Computed values

compound  symmetry  case  functional  remark  result
platinum silicide (Pt₂Si₃)  P6₃/mmc  (0001)-oriented surface, 6.0-Å-thick slab  rSCAN  doubtful: it includes the strain energy of another functional's geometry  specific surface energy 1.2 J/m2
Zr4C3N  R-3m  neutral N-on-C antisite (site 1 of 2), 32-atom cell, from the pure elements  PET-MAD-S 1.6 (machine-learned potential)  -  formation energy E_f -2.0 eV